Q: What does PBE+U give for the Gd-Pt-Hg compound GdPtHg (No. 62)?
A: The formation energy is -0.8 eV per atom.

Task: estimate the PBEsol result for Zn2SeTe (P3m1).
Answer: formation energy -0.5 eV per atom

Task: estimate the PET-OMAD-S (machine-learned potential) result for GaIn2PSb2 (No. 156).
Answer: formation energy -0.1 eV per atom

Task: estimate the PBE result for In5P4As (No. 44).
Answer: formation energy -0.2 eV per atom

Q: What does rev-vdW-DF2 give for copper tin zinc oxide (CuSn2ZnO4) (No. 99)?
A: The formation energy is -1.1 eV per atom.

Q: What does r2SCAN give for SnGeSi2O8 (No. 35) (remark: doubtful: it includes the strain energy of another functional's geometry)?
A: The formation energy is -2.3 eV per atom.

Q: What does r2SCAN give for gallium monoarsenide (No. 194) (remark: doubtful: it includes the strain energy of another functional's geometry)?
A: The formation energy is 0.0 eV per atom.
Measurements on GaAs (F-43m) find a formation enthalpy of -71 kJ/mol (298 K).

Q: What does LDA give for strontium titanium oxide (SrTi3O6) (No. 123) (remark: doubtful: it includes the strain energy of another functional's geometry)?
A: The formation energy is -3.0 eV per atom.